Calculated properties

SCAN run on Mg2N3P in Cmc21, No. 36, -2.4% equibiaxial strain in (100) finished: hole mass (harmonic mean over directions) = 1.138 m_e
PBEsol+U run on CrKO8S2 in P-3, No. 147 (remark: doubtful) finished: hole mass (harmonic mean over directions) = 3.673 m_e
GLLB-SC run on Cu2NaS4V in P-42m, No. 111 (remark: doubtful) finished: hole mass (harmonic mean over directions) = 0.809 m_e
optPBE-vdW run on F2O6P2Sn in P-3, No. 147 (remark: doubtful) finished: hole mass (harmonic mean over directions) = 3.447 m_e
GGA-PBEsol run on MgB2Se4 in I4/m finished: hole mass (harmonic mean over directions) = 0.493 m_e, shear modulus (Hill average) = 22.20 GPa, Young's modulus (Hill average) = 54.92 GPa, elastic constant C11 = 54.64 GPa, elastic constant C12 = 20.30 GPa
r2SCAN+rVV10 run on CO2 in Pnma, No. 62 finished: hole mass (harmonic mean over directions) = 4.148 m_e
r2SCAN+D3(BJ) run on C27H22N2O in P-1, No. 2, pressure: 2 GPa (remark: doubtful: the cell isn't fully relaxed) finished: hole mass (harmonic mean over directions) = 2.140 m_e
mTASK run on Ag3NbS3Se in R3m, No. 160 finished: hole mass (harmonic mean over directions) = 0.730 m_e
r2SCAN+D3(BJ)-ATM run on C3H8ClNO4 in P21/c, No. 14, pressure: 3 GPa (remark: doubtful) finished: hole mass (harmonic mean over directions) = 3.831 m_e
HSE06 hybrid DFT run on beta-NOTa in P21/c, No. 14, pressure: 5 GPa (remark: doubtful) finished: hole mass (harmonic mean over directions) = 1.208 m_e
r2SCAN+rVV10 run on delafossite CuInO2, shear strain of +1.12% between the [0001] and [11-20] directions (remark: doubtful) finished: hole mass (harmonic mean over directions) = 3.130 m_e
r2SCAN+D4 run on BiInS3 in R3m, No. 160, lattice fixed to that of BiInSe3 (remark: doubtful) finished: hole mass (harmonic mean over directions) = 1.137 m_e
vdW-DF-cx run on In2N6Sc3Y in Amm2, No. 38, -3.6% equibiaxial strain in (001) finished: hole mass (harmonic mean over directions) = 0.514 m_e
r2SCAN meta-GGA run on Ba3O4Zn in Amm2, No. 38 (remark: doubtful: two programs disagree under PBEsol) finished: hole mass (harmonic mean over directions) = 2.018 m_e
SG4 run on Cu2S5Y2Zn in Cm, No. 8 (remark: doubtful) finished: hole mass (harmonic mean over directions) = 1.126 m_e
PBEsol+D3 run on C3HClTe3 in P21/c finished: hole mass (harmonic mean over directions) = 1.259 m_e
r2SCAN meta-GGA run on BiFeO6SnSr in R3, No. 146 (remark: not the ground state; doubtful) finished: hole mass (harmonic mean over directions) = 1.267 m_e
r2SCAN meta-GGA run on AsGa4In3P6 in Cm, No. 8 finished: hole mass (harmonic mean over directions) = 0.201 m_e
DFT-LDA run on RbZnSeH in R-3m finished: hole mass (harmonic mean over directions) = 0.503 m_e
GGA-PBEsol run on zinc-blende CdSe finished: hole mass (harmonic mean over directions) = 0.133 m_e; vs experimental value: CdSe (P63mc): hole mass 0.6 m_e
GGA-PBEsol run on Hg3S5Zn2 in Cm, No. 8 (remark: doubtful: the gap is so narrow that the bands may be inverted) finished: hole mass (harmonic mean over directions) = 0.107 m_e
r2SCAN+D3(BJ) run on C9H6FNO3Te in P-1, No. 2 (remark: doubtful) finished: hole mass (harmonic mean over directions) = 2.686 m_e
mBJ run on β-NaFeO2-type GeN2Zn finished: hole mass (harmonic mean over directions) = 0.638 m_e
TASK run on LiScSe2 in P3m1, No. 156 finished: hole mass (harmonic mean over directions) = 0.462 m_e
LAK run on HfS6Se2Zr3 in R-3m, No. 166 finished: hole mass (harmonic mean over directions) = 0.515 m_e
GGA-PBEsol run on brownmillerite In2O5Sr2 in Ima2, No. 46 (remark: doubtful) finished: hole mass (harmonic mean over directions) = 0.731 m_e
GGA-PBEsol run on InGa4AlN6 in Pmm2 finished: hole mass (harmonic mean over directions) = 0.417 m_e, median energy of the optical transitions = 6.926 eV
r2SCAN meta-GGA run on BGaN2 in P-4m2, No. 115, +2% strain along [110], no Poisson relaxation (remark: doubtful: the result may have an error that comes from the set-up or the analysis) finished: hole mass (harmonic mean over directions) = 0.550 m_e
GGA-PBEsol run on rutile O2Sn in P42/mnm, No. 136, -3% equibiaxial strain in (100) finished: hole mass (harmonic mean over directions) = 2.521 m_e, energy relative to the unstrained cell = 17.66 meV/atom, mean in-plane stress, positive in tension = -7.728 GPa
GGA-PBEsol run on perovskite F3KZn (remark: doubtful) finished: hole mass (harmonic mean over directions) = 1.099 m_e
GLLB-SC run on Al2Ge2O7 in C2/m, No. 12, pressure: 9 GPa (remark: doubtful) finished: hole mass (harmonic mean over directions) = 2.007 m_e
TASK run on C8H12S4 in P-1, at 0.5 GPa (remark: doubtful) finished: hole mass (harmonic mean over directions) = 2.433 m_e